Calculated properties

Formula & Symmetry & System & Method & Remark & Specific surface energy [J m-2] \\
\hline
Ca$_{15}$ScBO$_{48}$Se$_{15}$ & P1, no. 1 & (100) slab & r2SCAN & - & 0.27 \\
BeGeN$_2$ & Pna2$_1$, no. 33 & (210) slab & r2SCAN & may be polar & 2.33 \\
Ta3C2 & P63mc & (20-23) surface & r2SCAN & - & 2.89 \\
Be$_3$HgI$_6$ & R-3, no. 148 & (13-41) slab & r²SCAN+rVV10 & perhaps lowered by a distortion & 0.21 \\
VNbTa$_6$P$_8$ & Pmm2, no. 25 & (013) slab & PBEsol & - & 2.61 \\
SbTeSe & C2/m, no. 12 & (20-1) slab & r²SCAN+rVV10 & - & 0.22 \\
tungsten dioxide & P4$_2$/mnm, no. 136 & (110) slab & r²SCAN+U & - & 1.46 \\
Ga$_2$PdIr & Fm-3m, no. 225 & (111) slab & r2SCAN & - & 0.88 \\
ZnCd$_6$Sb$_2$Te$_4$ & C2, no. 5 & (10-6) slab & r²SCAN+rVV10 & - & 0.40 \\
Mo$_3$Li$_2$Se$_4$ & R-3, no. 148 & (02-21) slab & r2SCAN & - & 0.54 \\
AgBa$_2$Si$_3$ & Fddd, no. 70 & (113) slab & r2SCAN & - & 0.70 \\
Sn$_3$Ni$_5$Li & P6$_3$22, no. 182 & (10-11) slab & r2SCAN & - & 1.26 \\
RhAs$_{11}$S$_{12}$Br$_{12}$ & P1, no. 1 & (001) slab & r²SCAN+rVV10 & - & 0.25 \\
TlAu$_6$Pd & I4/mmm, no. 139 & (001) slab & r2SCAN & - & 0.75 \\
AlPt$_2$Ge & P2$_1$/c, no. 14 & (10-1) slab & PBEsol & - & 1.44 \\
Ba4AgCu3S4F4 & P-42m & (100) surface & r2SCAN & - & 0.62 \\
ZnLa$_3$SrLiSb$_2$O$_{12}$ & Pc, no. 7 & (100) slab & r2SCAN & - & 1.17 \\
SiC$_{53}$ & F-43m, no. 216 & (111) slab & r2SCAN & may be polar & 5.29 \\
Ba$_{23}$ZnSb$_8$B$_8$O$_{24}$ & P3m1, no. 156 & (11-20) slab & r2SCAN & - & 0.93 \\
NaLa2SbO6 & P21/c & (011) surface & r2SCAN & - & 1.03 \\
Os4ZnGa6Si & P2 & (10-1) surface & r2SCAN & - & 1.97 \\
V3Co4Be7Si & Fm-3m & (210) surface & r2SCAN & - & 2.83 \\
Hf5TaC4 & C2/m & (100) surface & r2SCAN & - & 1.68 \\
Mo$_7$HfN$_{12}$ & Cm, no. 8 & (011) slab & PBEsol & - & 1.95 \\